{"formula": "VMo₆Cr", "sg": "Cmmm, #65", "xc": "r2SCAN meta-GGA", "K_0 [GPa]": 262}
{"formula": "Ba₄BiI₅", "sg": "Immm, #71", "case": "+1.12% shear strain between [010] and [001]", "xc": "GW (G0W0@r2SCAN)", "calculated electronic band gap [eV]": 2.46}
{"formula": "ordered PbGe₀.₂₅Si₁.₇₅", "sg": "P3m1, #156", "xc": "PET-OMat-S (machine-learned potential)", "K_0 [GPa]": 45}
{"formula": "Y₃InS₆", "sg": "Cmc2₁, #36", "case": "-1.5% uniaxial strain along [100]", "xc": "HSE06 hybrid DFT", "calculated electronic band gap [eV]": 2.96}
{"formula": "Zr₆PdSe₂", "sg": "P6̄2m, #189", "xc": "r2SCAN meta-GGA", "K_0 [GPa]": 126}
{"formula": "CsRbNbCl₄Br₂", "sg": "I4̄m2, #119", "case": "-3% uniaxial strain along [001]", "xc": "r2SCAN meta-GGA", "mean transverse normal strain [%]": 1.073}
{"formula": "YZnPb₂", "sg": "P4/nmm, #129", "xc": "PET-OMAD-S (machine-learned potential)", "K_0 [GPa]": 54}
{"formula": "ZrTe₂ (zirconium(IV) telluride)", "sg": "R3̄m, #166", "xc": "r2SCAN+D3(BJ)", "DOS near E_F (about ±0.2 eV) [states/eV per atom]": 0.220}
{"formula": "CsAgO₂", "sg": "Cmcm, #63", "xc": "r2SCAN meta-GGA", "formation enthalpy [eV atom⁻¹]": -0.81}
{"formula": "Ba2PtCuSb2", "sg": "P-6m2", "case": "-1.5% biaxial strain in the (0001) plane", "xc": "TASK", "DOS near E_F (about ±0.2 eV) [states/eV per atom]": 0.319}
{"formula": "GeSb₄Se₇", "sg": "P3̄m1, #164", "xc": "BEEF-vdW", "calculated electronic band gap [eV]": 0.49}
{"formula": "Si₃C₄", "sg": "C2/m, #12", "case": "+1.5% shear strain between [100] and [010]", "xc": "GFN1-xTB (tight binding)", "hole effective mass (harmonic mean over directions) [m_e]": 0.593, "elastic strain energy [meV per atom]": 1.195, "shear component of the stress tensor [GPa]": 2.413}